First-principles data

We ran DFT (PBEsol) on a single Mo adatom on the Cu_0.75Cr_0.25 top layer of Cu(100) (remark: functionals disagree on its spin; the added element's arrangement is assumed) and found that its adatom–surface-atom exchange energy is -0.075 eV.